Relaxed structures from a DFT study of Ru(acac)2(CO)2 adsorbed on Ru(10-15) precovered with 4.1 CH3 per nm²

They can include metastable forms and reference structures, such as a clean host or a free molecule. Learned potentials proposed many of the starting structures, and made any amorphous part.

A slab (C19H35O6Ru101), relaxed in rev-vdW-DF2 with the first 50 atoms held:
161
Lattice="14.2115 0 0 -6.4626 11.9131 0 0 0 27.5" pbc="T T F"
Ru 7.378 0.919 6
Ru 6.086 3.301 6
Ru 4.793 5.684 6
Ru 3.501 8.067 6
Ru 2.208 10.449 6
Ru 0.273 0.148 6.134
Ru -1.02 2.53 6.134
Ru -2.312 4.913 6.134
Ru -3.605 7.296 6.134
Ru -4.897 9.678 6.134
Ru 4.793 1.058 6.803
Ru 3.501 3.441 6.803
Ru 2.208 5.824 6.803
Ru 0.916 8.206 6.803
Ru -0.377 10.589 6.803
Ru 11.899 0.287 6.937
Ru 10.607 2.67 6.937
Ru 9.314 5.053 6.937
Ru 8.022 7.435 6.937
Ru 6.729 9.818 6.937
Ru 2.208 1.198 7.607
Ru 0.916 3.581 7.607
Ru -0.377 5.963 7.607
Ru -1.669 8.346 7.607
Ru -2.962 10.729 7.607
Ru 9.314 0.427 7.741
Ru 8.022 2.81 7.741
Ru 6.729 5.192 7.741
Ru 5.437 7.575 7.741
Ru 4.144 9.957 7.741
Ru -0.377 1.338 8.41
Ru -1.669 3.72 8.41
Ru -2.962 6.103 8.41
Ru -4.254 8.485 8.41
Ru -5.547 10.868 8.41
Ru 6.729 0.567 8.544
Ru 5.437 2.949 8.544
Ru 4.144 5.332 8.544
Ru 2.852 7.714 8.544
Ru 1.559 10.097 8.544
Ru 11.25 1.477 9.214
Ru 9.957 3.86 9.214
Ru 8.665 6.242 9.214
Ru 7.372 8.625 9.214
Ru 6.08 11.008 9.214
Ru 4.144 0.706 9.348
Ru 2.852 3.089 9.348
Ru 1.559 5.471 9.348
Ru 0.267 7.854 9.348
Ru -1.026 10.237 9.348
Ru 8.665 1.626 10.009
Ru 7.379 3.997 10.018
Ru 6.084 6.391 10.008
Ru 4.8 8.759 9.998
Ru 3.492 11.131 10.007
Ru 1.564 0.837 10.13
Ru 0.267 3.246 10.12
Ru -1.019 5.614 10.124
Ru -2.324 7.995 10.134
Ru -3.604 10.378 10.127
Ru 6.062 1.748 10.823
Ru 4.784 4.128 10.789
Ru 3.504 6.518 10.798
Ru 2.208 8.905 10.774
Ru 0.903 11.286 10.778
Ru 13.177 0.979 10.902
Ru 11.872 3.382 10.918
Ru 10.6 5.733 10.924
Ru 9.306 8.139 10.928
Ru 8.006 10.522 10.946
Ru 3.472 1.881 11.628
Ru 2.17 4.262 11.617
Ru -0.424 9.027 11.59
Ru -1.689 11.435 11.612
Ru 10.598 1.12 11.669
Ru 9.304 3.499 11.723
Ru 8.015 5.891 11.701
Ru 0.892 6.648 11.652
Ru 6.717 8.258 11.748
Ru 5.423 10.651 11.723
Ru 0.822 2.055 12.323
Ru -0.426 4.428 12.323
Ru -1.685 6.763 12.324
Ru -2.986 9.183 12.378
Ru 7.99 1.243 12.482
Ru 6.658 3.616 12.517
Ru 5.437 5.987 12.488
Ru 4.1 8.396 12.483
Ru 2.758 10.865 12.505
Ru -4.324 11.537 12.515
Ru 12.519 2.24 13.079
Ru 10.001 6.9 13.077
Ru 8.609 9.257 13.127
Ru 7.244 11.723 13.129
Ru 1.63 8.553 13.215
Ru 5.424 1.401 13.346
Ru 4.196 3.816 13.261
Ru 11.338 4.608 13.281
Ru 2.809 6.192 13.29
Ru 0.224 10.813 13.3
C 1.907 0.708 14.1
C 9.355 0.336 14.19
H 10.381 0.708 14.328
H 8.708 1.277 14.333
O 1.46 1.821 14.415
C 6.055 4.797 14.399
O -2.35 9.825 14.357
H 6.146 5.914 14.521
H 4.37 8.647 14.54
H 7.088 4.395 14.56
H -0.9 7.616 14.575
C 3.347 8.159 14.611
C -1.044 9.767 14.791
H 2.962 3.555 14.881
C 2.771 4.673 14.869
H 12.468 2.281 15.018
C 11.865 3.266 14.967
H 1.672 4.698 14.976
C 10.592 5.805 14.965
H 10.163 6.879 14.993
C 6.387 11.214 14.978
H 2.598 11.613 15.042
O 4.366 0.728 15.116
H 7.664 7.638 15.094
H 6.415 10.122 15.1
H 5.355 11.556 15.121
H 5.431 4.433 15.235
H 3.505 7.216 15.183
O -5.023 9.643 15.245
C -0.696 8.401 15.329
H 2.762 8.848 15.26
Ru -3.621 11.218 15.273
C 5.664 0.386 15.352
H 10.907 3.011 15.449
C -0.369 10.912 15.354
H 9.837 5.194 15.487
H -1.749 3.915 15.623
H -2.731 5.932 15.602
H 0.364 8.327 15.625
H 7.038 11.689 15.733
H 3.257 5.093 15.765
H 0.46 10.679 16.033
H 6.13 2.361 16.109
C 7.819 7.924 16.15
H -1.323 8.179 16.212
H 7.456 1.177 16.288
C 6.367 1.31 16.324
C 8.997 8.85 16.264
C 1.832 0.256 16.496
H 6.911 8.451 16.488
H 7.95 7.022 16.762
O -2.705 10.445 17.015
O 1.254 0.791 17.344
H 6.017 1.082 17.349
C -4.432 8.821 17.419
C -3.254 9.539 17.726
H 9.462 8.098 18.17
H -1.461 9.152 18.831
C -2.54 9.239 19.02
H -2.907 8.325 19.5
H -2.681 10.086 19.71

A slab (C19H35O6Ru101), relaxed in rev-vdW-DF2 with the first 50 atoms held:
161
Lattice="14.2115 0 0 -6.4626 11.9131 0 0 0 27.5" pbc="T T F"
Ru 7.378 0.919 6
Ru 6.086 3.301 6
Ru 4.793 5.684 6
Ru 3.501 8.067 6
Ru 2.208 10.449 6
Ru 0.273 0.148 6.134
Ru -1.02 2.53 6.134
Ru -2.312 4.913 6.134
Ru -3.605 7.296 6.134
Ru -4.897 9.678 6.134
Ru 4.793 1.058 6.803
Ru 3.501 3.441 6.803
Ru 2.208 5.824 6.803
Ru 0.916 8.206 6.803
Ru -0.377 10.589 6.803
Ru 11.899 0.287 6.937
Ru 10.607 2.67 6.937
Ru 9.314 5.053 6.937
Ru 8.022 7.435 6.937
Ru 6.729 9.818 6.937
Ru 2.208 1.198 7.607
Ru 0.916 3.581 7.607
Ru -0.377 5.963 7.607
Ru -1.669 8.346 7.607
Ru -2.962 10.729 7.607
Ru 9.314 0.427 7.741
Ru 8.022 2.81 7.741
Ru 6.729 5.192 7.741
Ru 5.437 7.575 7.741
Ru 4.144 9.957 7.741
Ru -0.377 1.338 8.41
Ru -1.669 3.72 8.41
Ru -2.962 6.103 8.41
Ru -4.254 8.485 8.41
Ru -5.547 10.868 8.41
Ru 6.729 0.567 8.544
Ru 5.437 2.949 8.544
Ru 4.144 5.332 8.544
Ru 2.852 7.714 8.544
Ru 1.559 10.097 8.544
Ru 11.25 1.477 9.214
Ru 9.957 3.86 9.214
Ru 8.665 6.242 9.214
Ru 7.372 8.625 9.214
Ru 6.08 11.008 9.214
Ru 4.144 0.706 9.348
Ru 2.852 3.089 9.348
Ru 1.559 5.471 9.348
Ru 0.267 7.854 9.348
Ru -1.026 10.237 9.348
Ru 8.672 1.624 10.013
Ru 7.379 3.995 10.011
Ru 6.083 6.39 10.006
Ru 4.794 8.761 9.997
Ru 3.504 11.145 10.03
Ru 1.57 0.836 10.129
Ru 0.267 3.249 10.127
Ru -1.019 5.616 10.123
Ru -2.323 7.999 10.126
Ru -3.603 10.378 10.123
Ru 6.056 1.746 10.802
Ru 4.778 4.129 10.788
Ru 3.503 6.524 10.796
Ru 2.208 8.902 10.782
Ru 0.89 11.284 10.78
Ru 13.163 0.978 10.927
Ru 11.87 3.344 10.935
Ru 10.599 5.747 10.928
Ru 9.302 8.14 10.934
Ru 8.004 10.509 10.913
Ru 3.484 1.88 11.62
Ru 2.177 4.266 11.62
Ru -0.423 9.031 11.595
Ru -1.686 11.438 11.608
Ru 9.299 3.515 11.717
Ru 8.007 5.897 11.699
Ru 0.891 6.637 11.652
Ru 6.712 8.263 11.742
Ru 5.436 10.636 11.734
Ru 10.548 1.098 11.777
Ru 0.879 2.047 12.302
Ru -1.701 6.795 12.31
Ru -0.477 4.409 12.37
Ru -2.991 9.182 12.374
Ru 7.98 1.252 12.463
Ru 6.659 3.613 12.505
Ru 5.443 5.982 12.486
Ru 4.1 8.387 12.488
Ru 2.752 10.819 12.493
Ru -4.338 11.54 12.503
Ru 11.195 4.673 13.133
Ru 9.98 6.928 13.091
Ru 8.6 9.291 13.123
Ru 7.238 11.766 13.109
Ru 12.597 2.235 13.175
Ru 1.617 8.537 13.221
Ru 5.447 1.398 13.337
Ru 4.204 3.815 13.265
Ru 2.835 6.201 13.285
Ru 0.226 10.811 13.316
C 9.598 0.65 13.897
C 2.025 0.737 14.08
H 10.532 1.228 14.068
H -0.124 4.606 14.333
O -2.35 9.821 14.344
H 8.788 1.261 14.397
O 1.667 1.887 14.364
C 6.106 4.782 14.389
H 7.146 4.399 14.543
H 6.178 5.899 14.516
H 3.228 11.61 14.485
C -0.746 3.681 14.589
H -1.022 7.564 14.557
C 3.363 8.126 14.62
H 4.358 8.665 14.563
C -1.051 9.717 14.785
C 12.84 0.453 14.941
C 2.896 4.737 14.927
C 10.389 5.559 14.931
H 3.017 3.614 14.968
H 9.91 6.599 15.049
O 4.443 0.7 15.136
H 12.259 1.42 15.066
H -0.034 3.037 15.124
H 1.813 4.847 15.115
H 5.492 4.399 15.223
H 7.65 7.561 15.193
H 2.698 8.827 15.181
O -5.069 9.731 15.208
H 5.659 11.576 15.217
H -1.509 4.057 15.287
H 9.625 4.869 15.325
H 3.535 7.243 15.264
C -0.744 8.334 15.303
Ru -3.589 11.232 15.27
C 5.732 0.313 15.353
C -0.35 10.83 15.377
H -2.967 5.624 15.625
H 0.323 8.204 15.552
H 13.645 0.532 15.687
H 3.465 5.159 15.77
H 6.726 8.9 15.878
H 6.331 2.288 16.023
C 7.564 8.211 16.084
H 0.473 10.572 16.052
H -1.344 8.143 16.213
C 8.823 9.004 16.246
H 7.567 1.02 16.269
C 6.489 1.234 16.287
C 1.918 0.316 16.494
H 7.339 7.601 16.967
O -2.746 10.35 17.014
O 1.385 0.897 17.345
H 6.117 1.078 17.317
C -4.646 8.929 17.425
C -3.396 9.518 17.731
H 9.152 8.275 18.192
H -1.679 8.882 18.842
C -2.727 9.156 19.034
H -3.232 8.334 19.554
H -2.713 10.042 19.687

A slab (C19H35O6Ru101), relaxed in rev-vdW-DF2 with the first 50 atoms held:
161
Lattice="14.2115 0 0 -6.4626 11.9131 0 0 0 27.5" pbc="T T F"
Ru 7.378 0.919 6
Ru 6.086 3.301 6
Ru 4.793 5.684 6
Ru 3.501 8.067 6
Ru 2.208 10.449 6
Ru 0.273 0.148 6.134
Ru -1.02 2.53 6.134
Ru -2.312 4.913 6.134
Ru -3.605 7.296 6.134
Ru -4.897 9.678 6.134
Ru 4.793 1.058 6.803
Ru 3.501 3.441 6.803
Ru 2.208 5.824 6.803
Ru 0.916 8.206 6.803
Ru -0.377 10.589 6.803
Ru 11.899 0.287 6.937
Ru 10.607 2.67 6.937
Ru 9.314 5.053 6.937
Ru 8.022 7.435 6.937
Ru 6.729 9.818 6.937
Ru 2.208 1.198 7.607
Ru 0.916 3.581 7.607
Ru -0.377 5.963 7.607
Ru -1.669 8.346 7.607
Ru -2.962 10.729 7.607
Ru 9.314 0.427 7.741
Ru 8.022 2.81 7.741
Ru 6.729 5.192 7.741
Ru 5.437 7.575 7.741
Ru 4.144 9.957 7.741
Ru -0.377 1.338 8.41
Ru -1.669 3.72 8.41
Ru -2.962 6.103 8.41
Ru -4.254 8.485 8.41
Ru -5.547 10.868 8.41
Ru 6.729 0.567 8.544
Ru 5.437 2.949 8.544
Ru 4.144 5.332 8.544
Ru 2.852 7.714 8.544
Ru 1.559 10.097 8.544
Ru 11.25 1.477 9.214
Ru 9.957 3.86 9.214
Ru 8.665 6.242 9.214
Ru 7.372 8.625 9.214
Ru 6.08 11.008 9.214
Ru 4.144 0.706 9.348
Ru 2.852 3.089 9.348
Ru 1.559 5.471 9.348
Ru 0.267 7.854 9.348
Ru -1.026 10.237 9.348
Ru 8.67 1.622 10.016
Ru 7.38 4.006 10.017
Ru 6.088 6.385 10.019
Ru 4.795 8.773 10.022
Ru 3.502 11.15 10.015
Ru 1.561 0.854 10.121
Ru 0.274 3.218 10.117
Ru -1.013 5.611 10.11
Ru -2.314 8.008 10.117
Ru -3.604 10.367 10.116
Ru 6.072 1.75 10.787
Ru 4.785 4.149 10.786
Ru 3.504 6.524 10.779
Ru 2.188 8.901 10.794
Ru 0.92 11.295 10.775
Ru 13.163 0.99 10.918
Ru 10.586 5.753 10.945
Ru 9.299 8.126 10.922
Ru 8.012 10.515 10.943
Ru 11.885 3.364 10.953
Ru 3.487 1.88 11.635
Ru 2.188 4.267 11.643
Ru 0.915 6.662 11.601
Ru -0.38 9.023 11.65
Ru -1.693 11.417 11.642
Ru 10.595 1.115 11.721
Ru 9.275 3.482 11.737
Ru 7.996 5.886 11.728
Ru 6.701 8.256 11.73
Ru 5.415 10.649 11.73
Ru -1.692 6.793 12.335
Ru -3.03 9.151 12.347
Ru -4.26 11.566 12.318
Ru 0.847 1.99 12.354
Ru -0.428 4.387 12.367
Ru 7.946 1.257 12.473
Ru 6.7 3.643 12.454
Ru 5.376 6.006 12.477
Ru 4.108 8.405 12.467
Ru 2.827 10.78 12.457
Ru 12.604 2.165 13.137
Ru 11.279 4.623 13.117
Ru 10.01 6.933 13.125
Ru 8.693 9.371 13.111
Ru 7.468 11.658 13.136
Ru 2.886 6.177 13.242
Ru 0.287 10.959 13.239
Ru 5.489 1.423 13.29
Ru 4.163 3.809 13.256
Ru 1.619 8.617 13.383
C -1.142 5.491 14.23
H -0.097 5.053 14.305
H -0.98 6.598 14.363
C 9.841 5.652 14.816
H 10.177 4.566 14.877
C 7.783 10.515 14.933
H 10.753 1.784 15.027
C 11.854 1.761 15.038
C 4.973 2.565 15.038
H 8.755 5.579 14.985
C 1.264 10.008 15.047
H 1.59 3.412 15.138
H 2.773 6.295 15.149
C 2.214 7.313 15.05
H 8.379 9.546 15.089
H 0.758 11.059 15.091
H 4.578 3.63 15.2
H -1.642 5.162 15.156
H -1.38 8.696 15.283
H 6.773 10.276 15.302
H 12.188 0.774 15.398
H 1.242 7.1 15.532
H 2.26 10.244 15.453
H 4.263 1.897 15.555
H 5.94 2.598 15.566
H 10.347 6.172 15.649
H -3.114 8.648 15.599
H -5.918 11.228 15.6
H 12.245 2.552 15.704
H 2.825 7.951 15.703
H 0.69 9.427 15.786
H 0.393 2.341 15.913
C -2.14 8.926 16.043
C 1.25 2.997 16.106
H -2.156 10.007 16.232
H 2.086 2.41 16.513
C 0.872 4.107 17.052
O -1.449 6.94 17.117
O -0.39 4.27 17.224
H 2.92 4.587 17.348
C -1.913 8.124 17.297
C 1.904 4.871 17.624
O 10.27 4.391 18.276
H 3.896 6.432 18.324
C 11.325 4.84 18.421
C 1.764 6.016 18.425
H 2.832 7.865 18.502
C -2.245 8.704 18.532
H -2.598 9.734 18.503
Ru -1.176 5.552 18.649
C 2.985 6.816 18.797
O 0.662 6.476 18.889
C -2.158 8.109 19.799
H 3.109 6.805 19.89
C -0.835 4.296 19.984
O -1.807 6.905 20.061
O -0.625 3.522 20.815
H -2.877 9.916 20.768
C -2.501 8.92 21.023
H -3.252 8.384 21.621
H -1.602 9.022 21.649

A slab (C19H35O6Ru101), relaxed in rev-vdW-DF2 with the first 50 atoms held:
161
Lattice="14.2115 0 0 -6.4626 11.9131 0 0 0 27.5" pbc="T T F"
Ru 7.378 0.919 6
Ru 6.086 3.301 6
Ru 4.793 5.684 6
Ru 3.501 8.067 6
Ru 2.208 10.449 6
Ru 0.273 0.148 6.134
Ru -1.02 2.53 6.134
Ru -2.312 4.913 6.134
Ru -3.605 7.296 6.134
Ru -4.897 9.678 6.134
Ru 4.793 1.058 6.803
Ru 3.501 3.441 6.803
Ru 2.208 5.824 6.803
Ru 0.916 8.206 6.803
Ru -0.377 10.589 6.803
Ru 11.899 0.287 6.937
Ru 10.607 2.67 6.937
Ru 9.314 5.053 6.937
Ru 8.022 7.435 6.937
Ru 6.729 9.818 6.937
Ru 2.208 1.198 7.607
Ru 0.916 3.581 7.607
Ru -0.377 5.963 7.607
Ru -1.669 8.346 7.607
Ru -2.962 10.729 7.607
Ru 9.314 0.427 7.741
Ru 8.022 2.81 7.741
Ru 6.729 5.192 7.741
Ru 5.437 7.575 7.741
Ru 4.144 9.957 7.741
Ru -0.377 1.338 8.41
Ru -1.669 3.72 8.41
Ru -2.962 6.103 8.41
Ru -4.254 8.485 8.41
Ru -5.547 10.868 8.41
Ru 6.729 0.567 8.544
Ru 5.437 2.949 8.544
Ru 4.144 5.332 8.544
Ru 2.852 7.714 8.544
Ru 1.559 10.097 8.544
Ru 11.25 1.477 9.214
Ru 9.957 3.86 9.214
Ru 8.665 6.242 9.214
Ru 7.372 8.625 9.214
Ru 6.08 11.008 9.214
Ru 4.144 0.706 9.348
Ru 2.852 3.089 9.348
Ru 1.559 5.471 9.348
Ru 0.267 7.854 9.348
Ru -1.026 10.237 9.348
Ru 8.669 1.62 10
Ru 7.365 3.998 9.997
Ru 6.079 6.391 10.001
Ru 4.802 8.767 10.001
Ru 3.506 11.148 10.013
Ru 1.585 0.85 10.118
Ru 0.265 3.245 10.128
Ru -2.314 7.987 10.148
Ru -3.596 10.364 10.127
Ru -1.012 5.627 10.169
Ru 6.086 1.768 10.775
Ru 4.773 4.134 10.783
Ru 3.499 6.515 10.792
Ru 2.194 8.905 10.792
Ru 0.897 11.283 10.772
Ru 13.163 0.972 10.937
Ru 11.876 3.364 10.946
Ru 10.584 5.751 10.895
Ru 9.309 8.117 10.912
Ru 7.994 10.536 10.916
Ru 3.496 1.924 11.622
Ru 2.179 4.265 11.618
Ru 0.918 6.65 11.629
Ru -0.406 9.048 11.636
Ru -1.704 11.407 11.639
Ru 10.586 1.127 11.714
Ru 9.259 3.494 11.715
Ru 7.958 5.861 11.728
Ru 6.699 8.261 11.744
Ru 5.417 10.649 11.735
Ru 0.912 1.987 12.317
Ru -4.323 11.576 12.341
Ru 6.7 3.637 12.441
Ru -0.434 4.371 12.397
Ru -2.979 9.199 12.415
Ru 7.988 1.228 12.488
Ru 5.418 5.978 12.459
Ru -1.654 6.827 12.539
Ru 4.098 8.38 12.483
Ru 2.791 10.811 12.484
Ru 12.576 2.212 13.106
Ru 11.165 4.598 13.093
Ru 9.899 6.893 13.121
Ru 8.566 9.316 13.058
Ru 7.396 11.758 13.103
Ru 5.425 1.426 13.232
Ru 0.293 10.971 13.223
Ru 2.929 6.199 13.265
Ru 1.614 8.546 13.259
Ru 4.183 3.781 13.374
C -0.804 7.381 14.216
C -3.819 8.599 14.219
C 1.577 0.677 14.259
H 2.541 0.121 14.424
H 1.821 1.747 14.422
H -0.103 4.375 14.434
C 2.054 11.874 14.396
H 8.648 1.045 14.626
C -0.583 3.355 14.606
H 8.025 5.416 14.577
C 3.44 8.047 14.624
H 4.408 8.626 14.593
H 3.046 11.4 14.609
O 0.275 7.738 14.696
H 5.359 10.864 14.729
C 10.056 4.752 14.909
H 2.055 5.371 14.898
C 9.011 5.812 14.852
O -4.605 9.356 14.889
C 6.316 11.373 14.897
C 2.912 4.62 14.956
H 0.893 0.341 15.058
H 5.829 1.832 15.068
C 5.085 2.729 15.064
H 0.208 2.751 15.067
H 2.356 3.687 15.145
O 11.339 5.191 15.099
H 2.701 8.736 15.121
Ru -2.524 7.244 15.198
H 1.34 11.467 15.155
H 8.741 3.099 15.252
H -1.363 3.591 15.346
H 3.618 7.219 15.334
H 12.59 0.412 15.427
H 10.467 2.696 15.489
H 5.711 3.504 15.535
H 6.944 7.37 15.546
H 6.965 10.734 15.522
C 9.702 3.474 15.632
H 4.288 2.418 15.758
H 3.509 4.879 15.844
O -2.046 9.13 15.887
C 8.956 6.75 15.962
H -0.96 11.412 16.169
C 7.604 7.229 16.417
O 9.985 7.186 16.554
H 9.599 3.681 16.714
O -1.367 6.463 16.73
C -1.266 9.411 16.864
H 7.7 8.165 16.98
H 7.142 6.463 17.063
C -1.156 10.893 17.122
H -2.124 11.266 17.494
C -0.641 7.109 17.562
C -0.564 8.505 17.668
H 0.92 5.686 17.867
H -0.373 11.134 17.851
H 0.079 8.916 18.445
C 0.182 6.236 18.473
H -0.465 5.487 18.952
H 0.707 6.815 19.241

A slab (C19H35O6Ru101), relaxed in rev-vdW-DF2 with the first 50 atoms held:
161
Lattice="14.2115 0 0 -6.4626 11.9131 0 0 0 32.5" pbc="T T F"
Ru 7.378 0.919 6
Ru 6.086 3.301 6
Ru 4.793 5.684 6
Ru 3.501 8.067 6
Ru 2.208 10.449 6
Ru 0.273 0.148 6.134
Ru -1.02 2.53 6.134
Ru -2.312 4.913 6.134
Ru -3.605 7.296 6.134
Ru -4.897 9.678 6.134
Ru 4.793 1.058 6.803
Ru 3.501 3.441 6.803
Ru 2.208 5.824 6.803
Ru 0.916 8.206 6.803
Ru -0.377 10.589 6.803
Ru 11.899 0.287 6.937
Ru 10.607 2.67 6.937
Ru 9.314 5.053 6.937
Ru 8.022 7.435 6.937
Ru 6.729 9.818 6.937
Ru 2.208 1.198 7.607
Ru 0.916 3.581 7.607
Ru -0.377 5.963 7.607
Ru -1.669 8.346 7.607
Ru -2.962 10.729 7.607
Ru 9.314 0.427 7.741
Ru 8.022 2.81 7.741
Ru 6.729 5.192 7.741
Ru 5.437 7.575 7.741
Ru 4.144 9.957 7.741
Ru -0.377 1.338 8.411
Ru -1.669 3.72 8.411
Ru -2.962 6.103 8.411
Ru -4.254 8.485 8.411
Ru -5.547 10.868 8.411
Ru 6.729 0.567 8.544
Ru 5.437 2.949 8.544
Ru 4.144 5.332 8.544
Ru 2.852 7.714 8.544
Ru 1.559 10.097 8.544
Ru 11.25 1.477 9.214
Ru 9.957 3.86 9.214
Ru 8.665 6.242 9.214
Ru 7.372 8.625 9.214
Ru 6.08 11.008 9.214
Ru 4.144 0.706 9.348
Ru 2.852 3.089 9.348
Ru 1.559 5.471 9.348
Ru 0.267 7.854 9.348
Ru -1.026 10.237 9.348
Ru 8.669 1.622 10.012
Ru 7.384 4.007 10.014
Ru 6.085 6.383 10.012
Ru 4.796 8.771 10.021
Ru 3.502 11.15 10.015
Ru 1.56 0.856 10.124
Ru 0.272 3.218 10.119
Ru -1.01 5.612 10.114
Ru -2.316 8.009 10.12
Ru -3.607 10.368 10.117
Ru 6.088 1.753 10.793
Ru 4.787 4.152 10.789
Ru 3.503 6.525 10.78
Ru 2.184 8.9 10.79
Ru 0.917 11.291 10.777
Ru 13.176 0.991 10.937
Ru 10.588 5.756 10.942
Ru 9.291 8.116 10.905
Ru 8.017 10.503 10.945
Ru 11.886 3.364 10.954
Ru 3.469 1.882 11.645
Ru 2.172 4.269 11.641
Ru 0.913 6.675 11.611
Ru -0.389 9.029 11.635
Ru -1.697 11.406 11.634
Ru 10.586 1.115 11.726
Ru 9.282 3.485 11.73
Ru 7.998 5.895 11.716
Ru 6.713 8.26 11.731
Ru 5.404 10.642 11.729
Ru -1.695 6.802 12.339
Ru -4.262 11.564 12.321
Ru 0.855 2.009 12.354
Ru -0.432 4.39 12.375
Ru -3.052 9.153 12.354
Ru 7.998 1.215 12.463
Ru 6.677 3.617 12.503
Ru 5.379 6.046 12.464
Ru 4.103 8.399 12.467
Ru 2.811 10.775 12.465
Ru 12.599 2.167 13.137
Ru 11.267 4.622 13.113
Ru 10 6.936 13.123
Ru 8.694 9.42 13.143
Ru 7.428 11.687 13.108
Ru 5.463 1.429 13.232
Ru 4.173 3.799 13.229
Ru 2.881 6.17 13.241
Ru 0.272 10.956 13.236
Ru 1.628 8.588 13.392
C -1.153 5.486 14.269
H -0.118 5.04 14.364
H -1.003 6.59 14.413
C 5.881 3.185 14.614
H 6.862 3.717 14.726
C 9.809 5.654 14.81
H 10.121 4.562 14.852
C 7.925 10.293 14.943
C 11.795 1.727 15.011
H 8.721 5.61 14.981
H 10.779 2.144 15.094
H 2.993 6.382 15.134
C 2.35 7.355 15.068
C 0.951 9.853 15.065
H 0.459 10.908 15.138
H 7.476 11.333 15.1
H 11.746 0.646 15.214
H 5.994 2.231 15.198
H 5.134 3.82 15.168
H -1.706 5.125 15.154
H 7.163 9.592 15.322
H 10.322 6.158 15.645
H 1.44 7.099 15.635
H 0.242 9.21 15.611
H -5.403 10.321 15.602
H 12.473 2.213 15.737
H 2.977 8.043 15.653
H 1.86 10.015 15.66
H 9.137 8.195 16.646
H 7.934 7.012 17.25
C 8.731 7.706 17.542
O -0.17 1.097 18.038
H 9.551 7.13 17.999
C 8.256 8.74 18.528
O -5.12 9.693 18.722
C 0.295 0.403 18.836
H 6.422 7.709 18.826
C 7.005 8.571 19.147
O 3.768 0.443 19.468
C -3.73 11.907 19.719
Ru -5.405 11.184 20.108
C 6.446 9.364 20.16
H 4.702 8.071 20.305
H 4.391 9.819 20.536
C 5.099 8.999 20.73
O 6.978 10.404 20.686
O -4.633 9.789 21.432
O 0.715 0.621 21.627
H 5.181 8.899 21.822
C -4.538 9.97 22.695
C 0.961 0.376 22.86
H -2.95 8.586 23.061
H 9.641 7.91 23.266
C -3.956 8.803 23.45
C -4.928 11.123 23.396
H 1.121 2.41 23.511
H -0.499 1.716 23.665
C 0.572 1.498 23.789
H -3.897 8.989 24.528
H -4.785 11.108 24.475
H 0.774 1.259 24.839
